Calculated properties

gaseous IrH(chd) (name: (1,3-cyclohexadiene)hydridoiridium) was studied in ωB97X-D3(BJ), where its ZPE equals 3.620 eV. Within ωB97X-D3(BJ), gaseous ZnMe(SH)⁺ (doublet, cation of: methyl(sulfanyl)zinc) is found to have a ZPE of 1.205 eV, a lowest harmonic vibrational frequency of 58 1/cm and a highest vibrational frequency in the harmonic approximation of 3183 1/cm. gaseous GeH(NH2)2 (name: diamidohydridogermanium) was studied in ωB97X-D3(BJ), where its ZPE equals 1.595 eV, its lowest harmonic vibrational frequency equals 150 1/cm and its highest vibrational frequency in the harmonic approximation equals 3665 1/cm. gaseous WO2 (name: tungsten dioxide) was studied in ωB97X-D3(BJ), where its ZPE equals 0.154 eV. gaseous c-Si5H10⁺ (doublet, cation of: cyclopentasilane) was studied in ωB97X-D3(BJ), where its ZPE equals 2.328 eV. gaseous GeCl3⁺ (singlet, cation of: trichlorogermyl radical) was studied in ωB97X-D3(BJ), where its ZPE equals 0.126 eV. Within ωB97X-D3(BJ), gaseous IrMe(CO)2⁺ (doublet, cation of: dicarbonyl(methyl)iridium) is found to have a ZPE of 1.460 eV. gaseous SiMe3(OAc)⁻ (doublet, anion of: (acetato)trimethylsilane) was studied in ωB97X-D3(BJ) (remark: the ion is at best metastable), where its ZPE equals 4.372 eV. Within ωB97X-D3(BJ), gaseous V(OH)2 (name: dihydroxovanadium) is found to have a ZPE of 0.696 eV, a lowest harmonic vibrational frequency of 57 1/cm and a highest vibrational frequency in the harmonic approximation of 4011 1/cm. Within ωB97X-D3(BJ), gaseous ReO2F⁻ (doublet, anion of: fluorodioxorhenium) is found to have a ZPE of 0.199 eV. Within ωB97X-D3(BJ), gaseous BMe2Br⁺ (doublet, cation of: bromodimethylborane) is found to have a ZPE of 2.066 eV. gaseous YCl2(NCO)⁻ (doublet, anion of: dichloro(isocyanato)yttrium) was studied in ωB97X-D3(BJ), where its ZPE equals 0.395 eV, its lowest harmonic vibrational frequency equals 37 1/cm and its highest vibrational frequency in the harmonic approximation equals 2300 1/cm.